Simulation summary

According to DFT-r2SCAN, NbPd6Ag(111) surface [P4/mmm] has a specific surface energy of 1.82 J/m2.
According to DFT-r2SCAN, Zr4N(221) surface [Cmce] has a specific surface energy of 1.88 J/m2.
According to DFT-r2SCAN, Ta2AuAl3(10-11) surface [P63/mmc] has a specific surface energy of 2.13 J/m2.
At the DFT-r2SCAN level, the (0001) surface of NbW4 [R-3m] shows a specific surface energy of 3.63 J/m2.